Calculated properties

When a Ga atom (neighbours O at 1.89, 1.92, 1.99 and 2.08 Å; H at 1.58 Å; nearest metal Zn at 2.88 Å; 1.58 Å from the defect) at an O vacancy holding two H (charge 0; as two H on metals; the missing O was bonded to 2 Ga and 1 Zn; nearest metals Ga at 1.9 Å, Zn at 1.9 Å, Ga at 2.2 Å, Ga at 2.8 Å and In at 3.6 Å) in amorphous In-Ga-Zn-O (In:Ga:Zn = 2:1:1) is calculated with r2SCAN meta-GGA (remark: not checked against measurements; a learned potential made the glass; includes a lasting rearrangement of the glass; with the core hole its sign may differ), the Ga 1s binding energy shift without final-state effects, relative to the Ga average in the defect-free film is -0.12 eV and the initial-state Ga 1s core-level shift (CLS) from the same atom's binding energy in the pristine structure is -0.22 eV.

When a Ga atom (bonded to 5 O; 3.85 Å from the defect) at interstitial H (charge +1; as a hydroxyl; nearest metals Ga at 2.2 Å, Ga at 2.3 Å, Ga at 2.6 Å, Ga at 2.8 Å and Ga at 3.4 Å) in amorphous Ga-Zn oxide (Ga:Zn = 2:1) is calculated with r2SCAN meta-GGA (remark: not checked against measurements; a learned potential made the glass; without the cell's charged background, about 0.2 eV higher per unit of positive charge; with the core hole its sign may differ), the Ga 1s binding energy shift without final-state effects, relative to the Ga average in the defect-free film is -0.45 eV and the initial-state Ga 1s core-level shift (CLS) from the same atom's binding energy in the pristine structure is -0.03 eV.

We ran r2SCAN meta-GGA on a Ga atom (neighbours O at 1.84, 1.86 and 1.96 Å; H at 1.58 Å; nearest metal In at 2.80 Å; 1.58 Å from the defect) at an O vacancy holding two H (charge 0; as two H on metals; the missing O was bonded to 2 In and 1 Ga; nearest metals Ga at 1.8 Å, In at 2.3 Å, In at 2.4 Å, Ga at 3.2 Å and Ga at 3.4 Å) in low-density a-InGaZnO$_4$ model with ρ = 5.24 g·cm⁻³ (remark: not checked against measurements; a learned potential made the glass; with the core hole its sign may differ) and found that its Ga 1s binding energy shift without final-state effects, relative to the Ga average in the defect-free film is 0.11 eV and its initial-state Ga 1s core-level shift (CLS) from the same atom's binding energy in the pristine structure is -0.32 eV.

When a Ga atom (bonded to 5 O; to 4 O without the defect; 2.78 Å from the defect) at an O vacancy (charge +2; the missing O was bonded to 2 In and 1 Ga; nearest metals In at 2.2 Å, In at 2.4 Å, Ga at 2.8 Å, Ga at 3.1 Å and Ga at 3.4 Å) in amorphous In-Ga oxide (In:Ga = 1:1) is calculated with r2SCAN meta-GGA (remark: not checked against measurements; a learned potential made the glass; includes a lasting rearrangement of the glass; without the cell's charged background, about 0.2 eV higher per unit of positive charge; with the core hole its sign may differ), the Ga 1s binding energy shift without final-state effects, relative to the Ga average in the defect-free film is 0.05 eV and the initial-state Ga 1s core-level shift (CLS) from the same atom's binding energy in the pristine structure is 0.02 eV.

When a Ga atom (bonded to 4 O; to 5 O without the defect; 2.30 Å from the defect) at an O vacancy (charge 0; the missing O was bonded to 1 In and 3 Ga; nearest metals In at 1.8 Å, Ga at 2.0 Å, Ga at 2.3 Å, Ga at 2.3 Å and Zn at 3.5 Å) in amorphous In-Ga-Zn-O (In:Ga:Zn = 2:3:1) is calculated with r2SCAN meta-GGA (remark: not checked against measurements; a learned potential made the glass; with the core hole its sign may differ), the Ga 1s binding energy shift without final-state effects, relative to the Ga average in the defect-free film is 0.28 eV and the initial-state Ga 1s core-level shift (CLS) from the same atom's binding energy in the pristine structure is 0.24 eV.

When a Ga atom (bonded to 4 O; 3.85 Å from the defect) at an O vacancy (charge 0; the missing O was bonded to 1 In and 3 Zn; nearest metals Zn at 1.5 Å, Zn at 1.7 Å, In at 1.9 Å, Zn at 2.5 Å and Zn at 3.6 Å) in amorphous In-Ga-Zn-O (In:Ga:Zn = 1:1:4) is calculated with r2SCAN meta-GGA (remark: not checked against measurements; a learned potential made the glass; with the core hole its sign may differ), the Ga 1s binding energy shift without final-state effects, relative to the Ga average in the defect-free film is 0.05 eV and the initial-state Ga 1s core-level shift (CLS) from the same atom's binding energy in the pristine structure is -0.02 eV.

We ran r2SCAN meta-GGA on a Ga atom (bonded to 4 O; 3.02 Å from the defect) at an O vacancy holding one H (charge +1; as H on metal; the missing O was bonded to 3 In; nearest metals In at 2.0 Å, In at 2.2 Å, In at 2.2 Å, Ga at 3.0 Å and Zn at 3.1 Å) in amorphous In-Ga-Zn-O (In:Ga:Zn = 4:2:3) (remark: not checked against measurements; a learned potential made the glass; without the cell's charged background, about 0.2 eV higher per unit of positive charge; with the core hole its sign may differ) and found that its Ga 1s binding energy shift without final-state effects, relative to the Ga average in the defect-free film is -0.28 eV and its initial-state Ga 1s core-level shift (CLS) from the same atom's binding energy in the pristine structure is 0.24 eV.

When a Ga atom (bonded to 4 O; 3.02 Å from the defect) at interstitial H (charge -1; as H on metal; nearest metals Ga at 1.5 Å, Ga at 2.9 Å, Ga at 2.9 Å, Ga at 3.0 Å and Ga at 3.0 Å) in Ga$_2$O$_3$ in the amorphous phase is calculated with r2SCAN meta-GGA (remark: not checked against measurements; a learned potential made the glass; usually not the lowest form at this charge; includes a lasting rearrangement of the glass; without the cell's charged background, about 0.2 eV higher per unit of positive charge; with the core hole its sign may differ), the Ga 1s binding energy shift without final-state effects, relative to the Ga average in the defect-free film is 0.06 eV and the initial-state Ga 1s core-level shift (CLS) from the same atom's binding energy in the pristine structure is 0.13 eV.